Simulation summary

PBEsol run on orthorhombic Al₈P₅Sb₃ [Amm2], Si atom occupying a P lattice site (site 1 of 4), site fraction 1/20 finished: energy of substitution = 1.78 eV